Simulation summary

Q: What does PBEsol give for TiV2C (Cmcm)?
A: The shear modulus of elasticity is 122 GPa and the modulus of elasticity in tension is 311 GPa.